DFT results

anti-Ruddlesden–Popper Ca4As2O | diffusion Monte Carlo on cohesion (with LDA's fixed nodes, against r²SCAN) | diffusion Monte Carlo correction to the cohesive energy: -0.19 eV atom⁻¹
Li2MnO2 (space group Immm) | PBE | net spin moment: 0.0 μ_B/atom
hexagonal TmAgSi (space group P-62m) | r²SCAN (remark: 4f moments left out) | net spin moment: 0.0 μ_B/atom
cubic Rb2CuMoF6 (space group Fm-3m) | PBE | theoretical density: 4.50 g cm⁻³ | ΔE vs. competing phases: 209 meV per atom | cohesion energy: 4.04 eV atom⁻¹
monoclinic Fe(BF4)F (space group C2/c) | PBEsol+U+V (U and V by linear response) | largest magnetic moment on any atom calculated with PBEsol+U+V: 3.34 μB
Nb2TeSeBr6 (space group P2) | r²SCAN+D4 | theoretical density: 4.85 g cm⁻³ | ΔE vs. competing phases: 9 meV per atom
monoclinic NaMnF5 (space group C2/c) | r²SCAN (remark: the magnetic order is undecided) | net spin moment: 0.0 μ_B/atom
orthorhombic Mg2ZrSe4 (space group Cmmm) | r²SCAN | formation energy per atom: -1.5 eV atom⁻¹
tetragonal dysprosium niobate (DyNbO4) (space group I41/a) | r²SCAN (remark: 4f moments left out) | net spin moment: 0.0 μ_B/atom
Ca2EuTaO6 (space group R-3) | r²SCAN | highest magnetic moment on any atom: 5.94 μB | μ_0M_s: 0.51 T | energy of the lowest non-ferromagnetic order relative to the ferromagnetic state: 1 meV per magnetic atom
hexagonal AuAlS2 (space group P63/mmc) | r²SCAN | theoretical density: 6.17 g cm⁻³ | ΔE vs. competing phases: -38 meV per atom | cohesion energy: 4.09 eV atom⁻¹
rhombohedral Y2Fe3Os (space group R-3m) | PBE | V/N: 17 Å3/atom